Computed values

Within r²SCAN+rVV10, the reaction O-H* + InCp → O-In* + CpH (InCp = (cyclopentadienyl)indium) at a full inhibitor layer of (dimethylamino)trimethylsilane (bound by SiMe3(NMe2) + H* → SiC3H9* + C2H7N; 2.5 per nm²), less one molecule per cell, on non-crystalline HfO2 with 6.7 surface OH groups per square nanometer (A = 1.19 nm² per cell) (remark: one patch of a glass that a learned potential made) is found to have a H–C distance between the reacting atoms in the transition state of 1.38 Å, an In–O distance between the reacting atoms in the transition state of 2.47 Å, an O–H distance between the reacting atoms in the transition state of 1.26 Å, a transition-state In···C separation, minimum of 5 reacting pairs of 2.86 Å and a reacting indium–carbon distance at the transition state, longest of 5 of 4.09 Å. The reaction N-H* + Ru(EtCp)2 → N-Ru(EtCp)* + EtCpH (Ru(EtCp)2 = bis(ethylcyclopentadienyl)ruthenium) at a full inhibitor layer of butanethiol (bound by BuSH + NH2* → C4H9S* + NH3; 3.4 per nm²), less one molecule per cell, on Si(100)-2×1 fully covered by H–Si–Si–NH2 dimers with the same orientation along the row (A = 1.18 nm² per cell) was studied in r²SCAN+rVV10, where its H–C distance between the reacting atoms in the transition state equals 1.36 Å, its Ru–N distance between the reacting atoms in the transition state equals 2.16 Å, its N–H distance between the reacting atoms in the transition state equals 1.36 Å, its transition-state Ru···C separation, minimum of 5 reacting pairs equals 2.15 Å and its reacting ruthenium–carbon distance at the transition state, longest of 5 equals 3.24 Å. The reaction O-H* + CoCp(CO)2 → O-Co(CO)2* + CpH (CoCp(CO)2 = dicarbonyl(cyclopentadienyl)cobalt) at a full inhibitor layer of acetic acid (bound by AcOH + OH* → C2H3O2* + H2O; 0.7 per nm²) on methylated a-SiO2 representing SiOCH, with surface densities of 2.8 nm⁻² for Si-CH3 and 1.4 nm⁻² for OH (A = 1.45 nm² per cell) was studied in r²SCAN+rVV10 (remark: one patch of a glass that a learned potential made; the slab may have a lower form), where its H–C distance between the reacting atoms in the transition state equals 1.32 Å, its Co–O distance between the reacting atoms in the transition state equals 2.01 Å, its O–H distance between the reacting atoms in the transition state equals 1.31 Å, its transition-state Co···C separation, minimum of 5 reacting pairs equals 1.99 Å and its reacting cobalt–carbon distance at the transition state, longest of 5 equals 2.73 Å.